Simulation summary

LDA gives Ag2CdSiSe2Te2(110) (#42) (12.1 Å thin film) (remark: doubtful: the cells may differ in a second way, such as a distortion that only some of them made, so their differences needn't come from the stated change) an E_vac − E_CBM of 4.72 eV.